First-principles data

We ran r²SCAN+U on V₅O₁₂ (C2) and found that its vibrational free energy (50 K) is 76 meV/atom, its vibrational free energy (100 K) is 74 meV/atom, its vibrational free energy (200 K) is 64 meV/atom, its vibrational free energy (298 K) is 47 meV/atom, its vibrational free energy (600 K) is -40 meV/atom and its vibrational free energy (1000 K) is -208 meV/atom.